Simulation summary

At the LAK on r²SCAN geometries level, a Ga atom (bonded to 4 O; 3.11 Å from the defect) at an O vacancy (charge 0; the missing O was bonded to 2 In and 1 Ga; nearest metals In at 1.8 Å, In at 2.3 Å, Ga at 3.0 Å, Ga at 3.1 Å and Ga at 3.3 Å) in In-Ga-O in the amorphous phase (In:Ga at. ratio 1:1) (remark: such values missed their lab check; a learned potential made the glass; the sign means little, as η is near 1) shows a ⁷¹Ga quadrupole coupling constant (C_Q) of -12.4 MHz.

According to DD-r²SCAN, a Ge-for-Si substitution paired with a vacancy on the N sublattice (GeSi–VN) in β-silicon nitride (N site, CN = 3 (Si), d_avg = 1.73 Å, M = 0 μB (q = +3), 1 μB (q = +2)) (remark: one charge is never the lowest (negative U); one vibration describes it poorly; such values missed their lab check) has a HR factor, q = +3, starting at the q = +2 geometry of 83, an accepting-mode phonon energy ħΩ for charge state +3, along the +3/+2 configuration coordinate of 18 meV, a HR factor, q = +2, starting at the q = +3 geometry of 81, an accepting-mode phonon energy ħΩ for charge state +2, along the +3/+2 configuration coordinate of 26 meV and a luminescence band width at 0 K for capture of an electron by the defect with charge +3 of 0.53 eV.